Simulation summary

formula, case, method, remark, "core-level O 1s binding energy (from the vacuum level of the adsorbate-free surface, calibrated to one measured line) [eV]", core-level O 1s binding-energy shift (relative to the substrate's own line) [eV]
OH-terminated α-cristobalite SiO2(101) bearing 4.9 single Si–OH groups per square nanometer, "O atom (in C6H17N2OZr; bonded to H and Zr; accepting an H bond from O) of the adsorbed product of the step O-Zr(NEtMe)3* + H2O → O-Zr(NEtMe)2(OH)* + HNEtMe (earlier: Zr(NEtMe)4 binds at O-H and loses NEtMe as HNEtMe), adsorption density 0.61 nm⁻²", PBEsol ΔSCF on r2SCAN+rVV10 geometries, "its lab check passed, but had no case like this; the product may have lower forms", 537.00, -0.94